Calculated properties

| Formula | Space group | Case | Theory | Remark | Result |
|---|---|---|---|---|---|
| gas-phase abstraction MoH2Cp2 + OH → MoHCp2 + H2O | - | - | ωB97X-D3(BJ) | - | ΔrS(298 K, 1 bar) 15.6 J/(mol K); ΔZPE_rxn 8.0 kJ/mol |
| monoclinic HfO2 | P2_1/c, monoclinic | P replacing O, charge +2, spin 1/2, on the O site with 3 Hf at a mean 2.08 Å, about C1 symmetry, nucleus: Hf with 6 O at 2.04 to 2.20 Å and 1 P at 2.50 Å, 2.5 Å from the atom with the most spin | PBEsol on HSE06 geometries | this charge is never the stable one; the isotropic part lacks core polarization | A_iso(¹⁷⁷Hf) 7.02 MHz; ¹⁷⁷Hf dipolar HFC A_dip (A∥ = A_iso + 2A_dip) 4.56 MHz |